First-principles data

W (Pm-3n, No. 223), vacancy-mediated migration of silver, substitutional on the W site, paired with V_W | RPBE on r2SCAN geometries (remark: the same calculation in r2SCAN missed its lab check on differences between solutes) | activation energy of diffusion with equilibrium vacancies: 6.01 eV | activation energy of diffusion at a fixed vacancy concentration: 2.54 eV
TiTaN2 (I41/amd), Pt migration by the vacancy mechanism, an ordered alloy, on N's site, paired with a vacancy of N | r2SCAN meta-GGA (remark: this method missed its lab check; diffusion in real samples may be far faster) | activation energy of diffusion with equilibrium vacancies (against N2): 4.30 eV
NiSi2 (Fm-3m), Cu migration by the vacancy mechanism, on Si's site, paired with a vacancy of Si, rich limits set by the pure elements or spontaneous vacancies, ignoring other compounds | r2SCAN meta-GGA (remark: this method missed its lab check; diffusion in real samples may be far faster) | activation energy of diffusion with equilibrium vacancies (Ni-rich): 1.79 eV | activation energy of diffusion with equilibrium vacancies (Si-rich): 1.95 eV
Ti2CN (I41/amd, No. 141), vacancy-mediated migration of tin, ordered compound, not a random alloy, X_Ti–V_Ti pair (X = migrating atom) | PBEsol on r2SCAN geometries (remark: the same calculation in r2SCAN missed its lab check; diffusion in real samples may be far faster) | activation energy of diffusion with equilibrium vacancies (against bulk Ti): 10.17 eV
TaC (tantalum carbide) (Fm-3m, No. 225), vacancy-mediated migration of tin, substitutional on the C site, paired with a C vacancy, chemical potentials limited by the elemental phases or spontaneous vacancy formation, competing compounds neglected | r2SCAN meta-GGA (remark: this method missed its lab check; diffusion in real samples may be far faster) | activation energy of diffusion with equilibrium vacancies (Ta-rich): 3.07 eV | activation energy of diffusion with equilibrium vacancies (C-rich): 3.70 eV
intermetallic CuAl2 (I4/mcm, No. 140), vacancy-mediated migration of antimony, substitutional on the Al site, paired with an Al vacancy, chemical potentials limited by the elemental phases or spontaneous vacancy formation, competing compounds neglected | optB86b-vdW on r2SCAN geometries (remark: the same calculation in r2SCAN missed its lab check; an upper bound; diffusion in real samples may be far faster) | activation energy of diffusion with equilibrium vacancies (Cu-rich): 1.57 eV | activation energy of diffusion with equilibrium vacancies (Al-rich): 1.81 eV
MoC (P-6m2), Re migration by the vacancy mechanism, on Mo's site, paired with a vacancy of Mo, rich limits set by the pure elements or spontaneous vacancies, ignoring other compounds | PBEsol on r2SCAN geometries (remark: the same calculation in r2SCAN missed its lab check; a structure wasn't relaxed in its final electronic state; diffusion in real samples may be far faster) | activation energy of diffusion with equilibrium vacancies (Mo-rich): 9.70 eV | activation energy of diffusion with equilibrium vacancies (C-rich): 9.25 eV
NbN (niobium nitride) (P-6m2, No. 187), vacancy-mediated migration of potassium, substitutional on the Nb site, paired with a Nb vacancy, chemical potentials limited by the elemental phases or spontaneous vacancy formation, competing compounds neglected | RPBE on r2SCAN geometries (remark: the same calculation in r2SCAN missed its lab check; a structure wasn't relaxed in its final electronic state; diffusion in real samples may be far faster) | activation energy of diffusion with equilibrium vacancies (Nb-rich): 5.19 eV | activation energy of diffusion with equilibrium vacancies (N-rich): 3.28 eV
intermetallic RuAl (Pm-3m, No. 221), vacancy-mediated migration of niobium, substitutional on the Al site, paired with an Al vacancy, chemical potentials limited by the elemental phases or spontaneous vacancy formation, competing compounds neglected | RPBE on r2SCAN geometries (remark: the same calculation in r2SCAN missed its lab check; the vacancy wasn't relaxed in its final electronic state; diffusion in real samples may be far faster) | activation energy of diffusion with equilibrium vacancies (Ru-rich): 5.71 eV | activation energy of diffusion with equilibrium vacancies (Al-rich): 6.98 eV
Ni3Si (nickel silicide) (Pm-3m, No. 221), vacancy-mediated migration of lithium, substitutional on the Ni site, paired with a Ni vacancy, chemical potentials limited by the elemental phases or spontaneous vacancy formation, competing compounds neglected | r2SCAN meta-GGA (remark: this method missed its lab check; an upper bound; diffusion in real samples may be far faster) | activation energy of diffusion with equilibrium vacancies (Ni-rich): 2.59 eV | activation energy of diffusion with equilibrium vacancies (Si-rich): 2.01 eV
Nb4N3 (I4/mmm), Re migration by the vacancy mechanism, on Nb's site, paired with a vacancy of Nb, rich limits set by the pure elements or spontaneous vacancies, ignoring other compounds | optB86b-vdW on r2SCAN geometries (remark: the same calculation in r2SCAN missed its lab check; diffusion in real samples may be far faster) | activation energy of diffusion with equilibrium vacancies (Nb-rich): 5.47 eV | activation energy of diffusion with equilibrium vacancies (N-rich): 3.46 eV
IrSi (Pnma), Ta migration by the vacancy mechanism, on Ir's site, paired with a vacancy of Ir, axes b < a < c, rich limits set by the pure elements or spontaneous vacancies, ignoring other compounds | r2SCAN meta-GGA (remark: this method missed its lab check; an upper bound; diffusion in real samples may be far faster) | activation energy of diffusion with equilibrium vacancies (Ir-rich): 4.97 eV | activation energy of diffusion with equilibrium vacancies (Si-rich): 3.50 eV
Nb2N (niobium nitride) (P-31m, No. 162), vacancy-mediated migration of lanthanum, substitutional on the Nb site, paired with a Nb vacancy, chemical potentials limited by the elemental phases or spontaneous vacancy formation, competing compounds neglected | r2SCAN meta-GGA (remark: this method missed its lab check; diffusion in real samples may be far faster) | activation energy of diffusion with equilibrium vacancies (Nb-rich): 5.69 eV | activation energy of diffusion with equilibrium vacancies (N-rich): 4.11 eV
Au (Fm-3m, No. 225), vacancy-mediated migration of cadmium, substitutional on the Au site, paired with V_Au | RPBE on r2SCAN geometries (remark: the same calculation in r2SCAN missed its lab check on differences between solutes) | activation energy of diffusion with equilibrium vacancies: 0.69 eV | activation energy of diffusion at a fixed vacancy concentration: 0.41 eV
TaN (tantalum nitride) (P-62m, No. 189), vacancy-mediated migration of calcium, substitutional on the Ta site, paired with a Ta vacancy, chemical potentials limited by the elemental phases or spontaneous vacancy formation, competing compounds neglected | optB86b-vdW on r2SCAN geometries (remark: the same calculation in r2SCAN missed its lab check; may not be converged with the cell's size; diffusion in real samples may be far faster) | activation energy of diffusion with equilibrium vacancies (Ta-rich): 7.00 eV | activation energy of diffusion with equilibrium vacancies (N-rich): 4.32 eV
intermetallic Mo3Al (Pm-3n, No. 223), vacancy-mediated migration of bismuth, substitutional on the Mo site, paired with a Mo vacancy, chemical potentials limited by the elemental phases or spontaneous vacancy formation, competing compounds neglected | RPBE on r2SCAN geometries (remark: the same calculation in r2SCAN missed its lab check; an upper bound; diffusion in real samples may be far faster) | activation energy of diffusion with equilibrium vacancies (Mo-rich): 4.96 eV | activation energy of diffusion with equilibrium vacancies (Al-rich): 4.65 eV
V2N (vanadium nitride) (P-31m, No. 162), vacancy-mediated migration of rhenium, substitutional on the V site, paired with a V vacancy, chemical potentials limited by the elemental phases or spontaneous vacancy formation, competing compounds neglected | r2SCAN meta-GGA (remark: this method missed its lab check; diffusion in real samples may be far faster) | activation energy of diffusion with equilibrium vacancies (V-rich): 5.73 eV | activation energy of diffusion with equilibrium vacancies (N-rich): 4.09 eV
intermetallic Ni2Al3 (P-3m1, No. 164), vacancy-mediated migration of gold, substitutional on the Al site, paired with an Al vacancy, chemical potentials limited by the elemental phases or spontaneous vacancy formation, competing compounds neglected | PBEsol on r2SCAN geometries (remark: the same calculation in r2SCAN missed its lab check; diffusion in real samples may be far faster) | activation energy of diffusion with equilibrium vacancies (Ni-rich): 2.94 eV | activation energy of diffusion with equilibrium vacancies (Al-rich): 3.97 eV
Re (P63/mmc), Hf migration by the vacancy mechanism, on Re's site, paired with a vacancy of Re | r2SCAN meta-GGA (remark: this method missed its lab check on differences between solutes) | activation energy of diffusion with equilibrium vacancies: 4.39 eV | activation energy of diffusion at a fixed vacancy concentration: 1.14 eV
intermetallic RhAl (Pm-3m, No. 221), vacancy-mediated migration of calcium, substitutional on the Al site, paired with an Al vacancy, chemical potentials limited by the elemental phases or spontaneous vacancy formation, competing compounds neglected | optB86b-vdW on r2SCAN geometries (remark: the same calculation in r2SCAN missed its lab check; an upper bound; diffusion in real samples may be far faster) | activation energy of diffusion with equilibrium vacancies (Rh-rich): 1.89 eV | activation energy of diffusion with equilibrium vacancies (Al-rich): 3.62 eV
WC (tungsten carbide) (P-6m2, No. 187), vacancy-mediated migration of rhenium, substitutional on the W site, paired with a W vacancy, chemical potentials limited by the elemental phases or spontaneous vacancy formation, competing compounds neglected | r2SCAN meta-GGA (remark: this method missed its lab check; diffusion in real samples may be far faster) | activation energy of diffusion with equilibrium vacancies (W-rich): 10.57 eV | activation energy of diffusion with equilibrium vacancies (C-rich): 10.11 eV
NbSi2 (niobium silicide) (P6222, No. 180), vacancy-mediated migration of gold, substitutional on the Si site, paired with a Si vacancy, chemical potentials limited by the elemental phases or spontaneous vacancy formation, competing compounds neglected | optB86b-vdW on r2SCAN geometries (remark: the same calculation in r2SCAN missed its lab check; diffusion in real samples may be far faster) | activation energy of diffusion with equilibrium vacancies (Nb-rich): 2.25 eV | activation energy of diffusion with equilibrium vacancies (Si-rich): 3.05 eV
Ti3SiC2 (P63/mmc, No. 194), vacancy-mediated migration of niobium, substitutional on the Si site, paired with V_Si | r2SCAN meta-GGA (remark: this method missed its lab check; diffusion in real samples may be far faster) | activation energy of diffusion with equilibrium vacancies (against bulk Si): 3.23 eV
NbC (niobium carbide) (Fm-3m, No. 225), vacancy-mediated migration of platinum, substitutional on the C site, paired with a C vacancy, chemical potentials limited by the elemental phases or spontaneous vacancy formation, competing compounds neglected | r2SCAN meta-GGA (remark: this method missed its lab check; diffusion in real samples may be far faster) | activation energy of diffusion with equilibrium vacancies (Nb-rich): 3.15 eV | activation energy of diffusion with equilibrium vacancies (C-rich): 3.21 eV